When a P_i center in 3C-silicon carbide (space group F-43m) is calculated with r2SCAN, the minimum P–C interatomic distance in charge state +2 is 1.75 angstrom and the minimum P–C interatomic distance in charge state 0 is 1.74 angstrom.